Calculated properties

Crystal; Space group; Case; observed; Method; Remark; Calculated bandgap [eV]
BaSrSb4; P-1, #2; 2/2 SL; -; DFT (PBEsol); -; 0.0
Co2Cu3Pd3; Pmmn, #59; 2/2 SL; -; HISS; -; 0.0
Cd2Hg2SeTe3; P3m1, #156; 2/2 SL; -; AK13; -; 0.6
TaMoRu2Si2; Pmm2, #25; 1/1 SL; -; DFT (r2SCAN); -; 0.0
Mg4Ag6InHg; P21/m, #11; 2/2 SL; -; DFT (r2SCAN); -; 0.0
magnesium metastannate; Cmcm, #63; -; MgSnO3 (phase not stated): optical gap 3.38 eV (film, direct allowed, spray-deposited from 1:1 Mg:Sn solution, annealed at 500 C, Tauc plot); DD-RSH-CAM; -; 5.4
LaNi; P63/mmc, #194; -; LaNi (Cmcm): band gap 0 eV (a metal, no gap); sX-LDA; -; 0.0
VSnO4; Cmmm; 1 + 1 superlattice; -; DFT (r2SCAN); -; 0.6
Ta2SiGe3; Amm2, #38; -; TaGe1.5Si0.5 (alloy): band gap 0 eV (metallic, no gap); hybrid DFT (HSE06); -; 0.0
Nb2Fe3Pt3; Pmmm; -; -; v2-sregTM; -; 0.0
Na2SrCaSb2; P-4m2, #115; 2/2 SL; -; GW (G0W0@r2SCAN); -; 2.5
Sr2AgMg; P21/m; -; -; DFT (PBEsol); -; 0.0
LaAlTeSe; P1, #1; 2/2 SL; -; hybrid DFT (HSE06); -; 0.6
Li2Au2SeS; C2/m, #12; 2/2 SL; -; hybrid DFT (HSE06); -; 1.8
Hf3Zr3Ge2N; P-31m; 2 + 2 superlattice; -; hybrid DFT (HSE06); -; 0.0
germanium disulphide; P21/c, #14; -; GeS2 (phase not stated): band gap 3.4 eV; DFT-LDA; -; 2.4
TaNb3Co4; I4mm, #107; -; -; hybrid DFT (HSE06); -; 0.0
Cu2InAlS2TeSe; P1, #1; 1/1 SL; -; hybrid DFT (HSE06); -; 1.7
Y3PSb2; I4/mmm, #139; -; -; MN12-SX; -; 0.0
CsAlAsH; P3m1, #156; -; -; HISS; -; 3.1
zinc silicon diphosphide; R3m, #160; -; ZnSiP2 (I-42d): band gap 2.08 eV (300 K, pseudodirect, reflectance spectra); hybrid DFT (HSE06); doubtful; 0.2
SnAsSe3; -; free-standing 2D crystal, bilayer, parallel stacking, Se above subsurface Se; -; HSE06+D3(BJ); -; 0.0
Ga2Te3; I41md; -; Ga2Te3 (F-43m): band gap 1.1 eV (298 K); hybrid DFT (HSE06); -; 1.8
B2 RhGa; Pm-3m, #221; -; -; hybrid DFT (HSE06); -; 0.0